1. Si(110) slab with H atoms on the remaining surface sites, band of the Si-H stretch of SiH bonded to two Cl and Ge (one mode per cell) at the reacting site after the step SiH2Cl2(g) → SiHCl2* + H* (at two bonded surface atoms (bare Ge and bare Ge)), supercell cross-section 1.3 nm²: GGA-PBEsol (remark: not checked against measurements; the product may have lower forms; rough, from few k-points) in-plane IR intensity per cell (x + y) 220 km/mol
2. amorphous SiO2 with 4.1 OH per nm², band of the bend of CH bonded to two C (the 5th highest in wavenumber of 6 such; one mode per cell) at the reacting site after the step O-H* + SiPh(OMe)3 → O-SiPh(OMe)2* + MeOH, 1.5 nm² cell: rev-vdW-DF2 (remark: not checked against measurements; one small patch, and a learned potential made the glass; the product may have lower forms) IR band intensity per simulation cell (electric field along the surface normal) 0.0 km/mol
3. β-Si3N4(0001) with 6.0 NH2/nm² and 6.0 NH/nm², band of the antisymmetric Mo-F stretch of F bonded to Mo (2 modes per cell) at the reacting site after the step N-MoF5* + N2H4 → N-MoF4(NHNH2)* + HF (earlier: MoF6 binds at N-H and loses F as HF; one surface proton had also moved), supercell cross-section 1.5 nm²: rev-vdW-DF2 (remark: not checked against measurements; the product may have lower forms; less sure, as it couples to atoms that were held) IR band intensity per simulation cell (electric field along the surface normal) 91 km/mol